We ran HSE06-D3(BJ)//r2SCAN+rVV10 on (cyclopentadienyl)tris(dimethylamido)hafnium adsorbed on a full inhibitor layer of octylphosphonic acid (bound by OctPO3H2 + OH* → PC8H17O3* + H* + H2O; 5.0 per nm²) on amorphous HfO2 with 6.7 OH/nm² (1.19 nm² cell) (remark: not checked against measurements; one patch of a glass that a learned potential made; the reference layer relaxed to a lower form) and found that its molecular ΔE_ads (negative for binding) is -0.61 eV. We ran rev-vdW-DF2//r2SCAN+rVV10 on bis(ethylcyclopentadienyl)ruthenium adsorbed on hydroxylated rutile SnO2(110), with 4.7 terminal OH and 4.7 bridging OH per nm² (1.29 nm² cell) (remark: not checked against measurements; an electron probably moves on adsorption; sensitive to the slab's thickness) and found that its molecular ΔE_ads (negative for binding) is -0.84 eV. We ran r2SCAN+rVV10 on the reaction O-[C5H10F3Si]* + Ru(EtCp)2 → O-Ru(EtCp)* + [C5H10F3Si]EtCp (Ru(EtCp)2 = bis(ethylcyclopentadienyl)ruthenium) at a full inhibitor layer of (dimethylamino)dimethyl(3,3,3-trifluoropropyl)silane (bound by SiMe2(C2H4CF3)(NMe2) + H* → SiC5H10F3* + C2H7N; 2.1 per nm²) on amorphous SiO2 with 4.1 OH per nm² (1.45 nm² cell) (remark: one patch of a glass that a learned potential made; the slab has a lower form) and found that its transition-state Si–C distance (reacting atoms) is 2.05 angstrom, its transition-state Ru–O distance (reacting atoms) is 3.17 angstrom, its transition-state Si–O distance (reacting atoms) is 2.55 angstrom, its transition-state Ru···C separation, minimum of 5 reacting pairs is 2.16 angstrom and its d(Ru–C)_TS, longest of 5 reacting pairs is 2.30 angstrom. We ran transition-state theory on r2SCAN+rVV10 on the reaction Mo(cht)(CO)3 → Mo(cht)(CO)2* + CO* (Mo(cht)(CO)3 = tricarbonyl(cycloheptatriene)molybdenum) at a full inhibitor layer of acetylacetone (enol) (bound by Hacac → C5H7O2* + ½ H2; 3.4 per nm²) on pristine TiN(100) (1.78 nm² cell, gas at 10 Pa) (remark: not checked against measurements; from a constrained structure, not a true saddle; its electronic state is in doubt; the final products' energy is unknown; with estimated vibrations) and found that its log10 of the site-normalized net reaction rate in s⁻¹ at 150 °C, with competing channels neglected is -46.1, its log10 of the site-normalized net reaction rate in s⁻¹ at 250 °C, with competing channels neglected is -37.9 and its log10 of the site-normalized net reaction rate in s⁻¹ at 350 °C, with competing channels neglected is -32.3. We ran transition-state theory on r2SCAN+rVV10 on trihydrido(trimethylamine)aluminium adsorbed on a full inhibitor layer of butanethiol (bound by BuSH → C4H9S* + ½ H2; 5.7 per nm²), less one molecule per cell, on clean (0001) facet of Ru (1.57 nm² cell) (remark: not checked against measurements; with estimated vibrations) and found that its Arrhenius E_des for intact molecular desorption at 250 °C is 0.36 eV, its log10 of the attempt frequency for molecular desorption in s⁻¹ at 250 °C is 16.4, its common logarithm of k_des in s⁻¹ for the molecularly adsorbed species leaving intact at 150 °C is 12.1 and its common logarithm of k_des in s⁻¹ for the molecularly adsorbed species leaving intact at 250 °C is 12.9. We ran rev-vdW-DF2//r2SCAN+rVV10 on the reaction C2H2N3* + H2O → triazole + OH* at a full inhibitor layer of 1,2,4-triazole (bound by triazole → C2H2N3* + ½ H2; 5.4 per nm²) on clean (111) facet of Cu (1.48 nm² cell) (remark: r2SCAN+rVV10 missed its lab check on layers' densities and losses; from a constrained structure, not a true saddle; includes a rearrangement of the surface; other bonds change too) and found that its barrier height measured from the adsorbed state is 0.25 eV.